When an In vacancy with added 2 H near the interface of amorphous HfO2 on amorphous In2O3 (3.0 Å into the amorphous In2O3 from interface 1) is calculated with r²SCAN (remark: one site in one model; shallow levels aren't counted; includes a wider rearrangement of the stack), the equilibrium trap charge state with EF at Ev of a-In2O3 is 5 e and the defect charge state with the Fermi level at the conduction band edge of amorphous In2O3 is -1 e.